Simulation summary

With r2SCAN+rVV10, we obtain for orthorhombic Cs₅InTe₄ [I222] a net spin moment of 0.00 μB per atom.